{"compound": "CO2", "space_group": "R-3c", "method": "rev-vdW-DF2", "electron effective mass [electron masses]": 0.72}
{"compound": "Rb2Ga2As2O", "space_group": "C2/m", "method": "r2SCAN meta-GGA", "onset of strong absorption (10 per μm) [eV]": 2.384, "reflectance at 589 nm [%]": 25.55, "refractive index at 589 nm": 3.030, "extinction coefficient at 589 nm": 0.194, "refractive index at 193 nm": 1.674, "extinction coefficient at 193 nm": 2.128}